cubic Cs$_2$KMoBr$_6$ (Fm-3m) by HSE06 hybrid DFT => longitudinal speed of sound in a polycrystal 2.461 km/s, transverse speed of sound in a polycrystal 1.272 km/s, elastic Debye temperature 126.1 K